Simulation summary

* NiSeO3 (Pnma), -3% biaxial strain in the (001) plane: r²SCAN (remark: not the ground state; doubtful) hole conductivity effective mass (directional harmonic mean) 1.719 mₑ
* MgZn4Se4Te (R3m): PBEsol (remark: doubtful: the gap is so narrow that the bands may be inverted) hole conductivity effective mass (directional harmonic mean) 0.343 mₑ
* Sr3VN3 (Cmcm): PBEsol (remark: doubtful) hole conductivity effective mass (directional harmonic mean) 1.974 mₑ
* C₄H₇I₂NS₂ (Cc), at 2.5 GPa: HSE06+D3(BJ) (remark: doubtful) hole conductivity effective mass (directional harmonic mean) 2.411 mₑ